Calculated properties

HSE06 run on SrCaSiGeN₂ (space group Pm, #6) (remark: doubtful: it includes the strain energy of another functional's geometry) finished: mixing enthalpy with respect to P21/m SrCaGe₂N₂ and P21/m SrCaSi₂N₂ = 17.32 meV atom⁻¹
HSE06 run on Sr2Ca2SiGe3N4 (space group Pm) (remark: doubtful: it includes the strain energy of another functional's geometry) finished: mixing enthalpy with respect to P21/m SrCaGe₂N₂ and P21/m SrCaSi₂N₂ = 8.146 meV atom⁻¹
HSEsol run on Sr₂Ca₂Si₃GeN₄ (space group Pm, #6) (remark: doubtful: it includes the strain energy of another functional's geometry) finished: mixing enthalpy with respect to P21/m SrCaGe₂N₂ and P21/m SrCaSi₂N₂ = 18.62 meV atom⁻¹